Calculated properties

Formula & Symmetry & Case & Functional & Remark & Result \\
\hline
LiW$_{11}$Mo$_{4}$ & Pm, #6 & nonmagnetic calculation & r2SCAN & - & ρ$_{calc}$ 16.01 g/cm3; E$_{coh}$ per atom 6.86 eV atom⁻¹; total density of states (TDOS) at E$_{F}$ 0.826 per eV per atom \\
CaNiAl$_{4}$ & Cmcm, #63 & (010) facet, nonmagnetic calculation & r2SCAN & - & E$_{surf}$ 1.22 J/m² \\
Fe$_{4}$AlSi$_{3}$ & P4/mmm, #123 & zinc interstitial defect & r2SCAN & - & total magnetic moment of the cell with one extra Zn atom relative to the pristine cell 2.82 μ_B \\
Mn$_{3}$Pd$_{7}$ & C2/m, #12 & - & r2SCAN & - & ρ$_{calc}$ 10.15 g/cm3; E$_{hull}$ (compound itself excluded from the hull) 8 meV/atom; E$_{coh}$ per atom 4.25 eV atom⁻¹; total density of states (TDOS) at E$_{F}$ 0.52 per eV per atom \\
PbZnO$_{3}$ & R$\bar{3}$, #148 & - & r²SCAN+rVV10 & - & computed lowest direct bandgap 0.35 eV \\
N2S4O2 & P-1 & - & evGW0 & - & computed E$_{gap}$ 4.40 eV \\
Ca5Ge3O11 & C2/m & - & HSE06 & - & total magnetic moment per atom 0.00 μB per atom \\
orthorhombic Fe$_{3}$B & - & cobalt interstitial defect & r2SCAN & - & total magnetic moment of the cell with one extra Co atom relative to the pristine cell 2.15 μ_B \\
Ag$_{2}$HgGeSe$_{2}$S$_{2}$ & Pc, #7 & - & r2SCAN & - & computed E$_{gap}$ 0.65 eV \\
CdInAlS4 & I-4 & (121) surface & r²SCAN+rVV10 & - & E$_{surf}$ 0.71 J/m² \\
HgBe$_{2}$Te$_{3}$ & Cc, #9 & - & r²SCAN+rVV10 & - & shear modulus of elasticity 29 GPa; elastic modulus (E) 74 GPa \\
TlHoSe$_{2}$ & R$\bar{3}$m, #166 & - & r²SCAN+rVV10 & 4f moments left out & total magnetic moment per atom 0.00 μB per atom \\
RbLaS4 & P4/nbm & - & an optimally tuned hybrid (PBE-based) & - & tuned short-range exact-exchange admixture 30.0 %; mean-square spread of the Wannier orbital chosen for optimal tuning 2.40 Å² \\
Pt$_{7}$Sn$_{8}$MoS$_{8}$ & P1, #1 & - & r2SCAN & - & average volume per atom 19.7 Å³ per atom \\
ordered In$_{0.75}$Al$_{0.25}$P & P$\bar{4}$3m, #215 & - & r2SCAN & no self-trapped carrier was found & self-trapping energy E$_{ST}$ of a hole 0.00 eV \\
MAX-phase Ti$_{2}$GeC & - & (10$\bar{1}$0) facet & r2SCAN & - & vacuum work function 4.05 eV \\